| Compound | Case | Method | Remark | Result |
|---|---|---|---|---|
| non-crystalline GeS2 | one CO2 molecule, lowest-energy interstitial site of one cell, centre 1.25 Å from the nearest pristine host atom, shortest contact with the host O···S 3.12 Å, static configuration | r²SCAN+rVV10 | a learned potential made the glass; a structure isn't fully relaxed | harmonic wavenumber of the guest with the glass held still (highest mode) 2400 cm-1; harmonic wavenumber of the guest with the glass held still (2nd highest mode) 1350 cm-1; harmonic wavenumber of the guest with the glass held still (3rd highest mode) 630 cm-1; harmonic wavenumber of the guest with the glass held still (4th highest mode) 620 cm-1; harmonic wavenumber of the guest with the glass held still (5th highest mode) 120 cm-1; harmonic wavenumber of the guest with the glass held still (6th highest mode) 110 cm-1 |
| 4H-SiC | titanium–nitrogen defect pair (Ti_Si–N_i), 4H polytype, charge 0, spin 1/2, on the quasi-cubic site of Si, about Cs symmetry, nucleus: C with 1 N at 1.34 Å, 2 Si at 1.85 Å and 1 Ti at 2.05 Å, 1.34 Å from the atom with the most spin | PBEsol on HSE06 geometries | - | isotropic ¹³C hyperfine coupling a -7.95 MHz; axial ¹³C hyperfine coupling b (A∥ = a + 2b) 15.5 MHz; net spin on the atom (in its Voronoi cell) 0.146 electrons |
| one H atom filling a monovacancy 2.1 Å beneath the Ru(0001) surface | H displaced to one side of the vacant site, energy includes forming the vacancy | r²SCAN+rVV10 on rescaled rev-vdW-DF2 geometries | the same calculation in rev-vdW-DF2 missed its lab check on pure metals | substitution energy (H taken from gaseous ½ H2, Ru returned to solid Ru) 2.28 eV; segregation energy (from the like site 4.2 Å deep, negative if this site is favored) -0.31 eV |
| amorphous In-Ga oxide (In:Ga = 1:1) | In atom (bonded to 6 O; 3.79 Å from the defect) at an O vacancy with one H 2.1 Å away (charge -1; as H on metal; the missing O was bonded to 2 In and 1 Ga; the metals nearest to the vacant site are Ga at 1.6 Å, In at 2.0 Å, In at 2.2 Å, In at 3.7 Å and Ga at 3.7 Å) | r²SCAN | such values missed their lab check, which had only other elements; a learned potential made the glass; it may ionize in a larger cell; metals trap two of the electrons, and in HSE06 such forms are almost never as stable as charge +1; the sign means little, as η is near 1 | quadrupole coupling C_Q of ¹¹⁵In -197 MHz; field-gradient asymmetry η 0.93 |